First-principles data

We ran DFT (r2SCAN) on the (201) surface of Pt2AlSi3 (P-4m2) and found that its surface energy γ is 1.28 J/m².
When the (112) surface plane of Mo4RuSi3 (molybdenum ruthenium silicide) (I4/mcm, tetragonal) is calculated with DFT (r2SCAN), the surface energy γ is 2.34 J/m².
When the (110) surface plane of Fe8Co7Ni intermetallic (Pm-3m, cubic) is calculated with DFT (r2SCAN), the surface energy γ is 2.53 J/m².
We ran DFT (r2SCAN) on the (10-13) surface plane of ZrTaB4 (zirconium tantalum boride) (P6/mmm, hexagonal) and found that its surface energy γ is 2.66 J/m².
We ran DFT (r2SCAN) on the (100) surface plane of CaMnSb3 (calcium manganese antimonide) (Pbcm, orthorhombic) (remark: perhaps lowered by a distortion) and found that its surface energy γ is 0.58 J/m².
We ran DFT (r2SCAN) on the (001) surface plane of BaAg8 intermetallic (Imm2, orthorhombic) and found that its surface energy γ is 0.64 J/m².
When the (10-11) surface of NiCu5Be7 (R3m) (no spin) is calculated with DFT (r2SCAN), the surface energy γ is 2.29 J/m².
We ran DFT (r2SCAN) on the (100) surface plane of Rb2GaAlSn4 intermetallic (P2_1, monoclinic) and found that its surface energy γ is 0.35 J/m².
We ran r²SCAN+rVV10 on the (211) surface plane of BiInSe2 (bismuth indium selenide) (P4/mmm, tetragonal) and found that its surface energy γ is 0.30 J/m².
We ran DFT (r2SCAN) on a (100)-oriented WTa2LuDyCaN6 surface (C222_1, orthorhombic) and found that its surface energy γ is 2.13 J/m².
We ran DFT (r2SCAN) on a (10-12)-oriented Sr3BO3P surface (P6_3/mmc, hexagonal) (remark: may be polar) and found that its surface energy γ is 1.35 J/m².
We ran DFT (r2SCAN) on the (101) surface of Sc3C4 (P4/mnc) and found that its surface energy γ is 1.09 J/m².
We ran DFT (r2SCAN) on the (10-1) surface of LaAsO (P21/m) and found that its surface energy γ is 0.74 J/m².
We ran DFT (r2SCAN) on a (111)-oriented A-site-ordered quadruple perovskite Ti4Hg3PbO12 surface (Im-3, cubic) and found that its surface energy γ is 0.95 J/m².
We ran DFT (r2SCAN) on the (001) surface plane of ZrTi2 intermetallic (C2/m, monoclinic) and found that its surface energy γ is 1.82 J/m².
We ran DFT (r2SCAN) on the (110) surface plane of CuNi3O6 (copper nickel oxide) (Cmmm, orthorhombic) and found that its surface energy γ is 1.18 J/m².
When the (130) surface plane of Nb3C (niobium carbide) (Pmmn, orthorhombic) is calculated with DFT (r2SCAN), the surface energy γ is 2.60 J/m².
When a (001)-oriented AgGeSbS3 surface (P2_1/c, monoclinic) is calculated with DFT (r2SCAN), the surface energy γ is 0.22 J/m².
We ran DFT (r2SCAN) on a (100)-oriented Al2HgSiSb4 surface (I-4, tetragonal) (remark: perhaps lowered by a distortion) and found that its surface energy γ is 0.61 J/m².
When the (111) surface plane of OsIrAl2 intermetallic (Fm-3m, cubic) is calculated with DFT (r2SCAN), the surface energy γ is 3.03 J/m².
We ran DFT (r2SCAN) on the (10-14) surface plane of HfTaC2 (hafnium tantalum carbide) (R-3m, rhombohedral) and found that its surface energy γ is 1.75 J/m².
We ran r²SCAN+rVV10 on the (010) surface of Sr3Bi2O (Pbam) and found that its surface energy γ is 0.61 J/m².
When a (21-30)-oriented hexagonal tungsten monocarbide surface (P-6m2, hexagonal) is calculated with DFT (r2SCAN), the surface energy γ is 4.12 J/m². As measured, WC (P-6m2) has a mean surface energy of 2.8 J/m².
When the (101) surface of PbTi3O7 (I-4m2) is calculated with DFT (r2SCAN), the surface energy γ is 0.71 J/m².